formula, space group, theory, result
Au2Ca2Sr, "Cmc21, No. 36", r2SCAN, DOS at the Fermi level (SOC included) 0.55 per eV per atom
Ti8Sb, I4/mmm, r2SCAN, DOS at the Fermi level (SOC included) 1.11 per eV per atom
Mg8CuAu2, C2/m, r2SCAN, DOS at the Fermi level (SOC included) 0.29 per eV per atom
Ga5IrSc6, "Cmmm, No. 65", r2SCAN, DOS at the Fermi level (SOC included) 0.29 per eV per atom
AlRu4Hf3, "R-3m, No. 166", r2SCAN, DOS at the Fermi level (SOC included) 0.39 per eV per atom; SOC-corrected cohesive energy 6.61 eV atom⁻¹
TaP4, "C2/c, No. 15", r2SCAN, DOS at the Fermi level (SOC included) 0.33 per eV per atom; SOC-corrected cohesive energy 4.59 eV atom⁻¹
Ca2ZrPt3Si4, P-4m2, r2SCAN, DOS at the Fermi level (SOC included) 0.35 per eV per atom; SOC-corrected cohesive energy 5.31 eV atom⁻¹
Rh2IrZn, P4/mmm, r2SCAN, DOS at the Fermi level (SOC included) 0.94 per eV per atom; SOC-corrected cohesive energy 4.79 eV atom⁻¹
Zn2Au3Pd7, "Fmmm, No. 69", r2SCAN, DOS at the Fermi level (SOC included) 0.56 per eV per atom
Al2MnTa, "P4mm, No. 99", r2SCAN, DOS at the Fermi level (SOC included) 0.44 per eV per atom; SOC-corrected cohesive energy 4.64 eV atom⁻¹
TlPd6V, "P4/mmm, No. 123", r2SCAN, DOS at the Fermi level (SOC included) 0.56 per eV per atom
SnGaIrCa, "Amm2, No. 38", r2SCAN, DOS at the Fermi level (SOC included) 0.38 per eV per atom
Bi4In3Ca, "C2/m, No. 12", r2SCAN+rVV10, DOS at the Fermi level (SOC included) 0.43 per eV per atom
ScLa3Te6, "Pnnm, No. 58", r2SCAN+rVV10, DOS at the Fermi level (SOC included) 0.011 per eV per atom
AlRuMnTa, "F-43m, No. 216", r2SCAN, DOS at the Fermi level (SOC included) 0.50 per eV per atom; SOC-corrected cohesive energy 5.56 eV atom⁻¹
Sc2SbP, R-3m, r2SCAN, DOS at the Fermi level (SOC included) 0.18 per eV per atom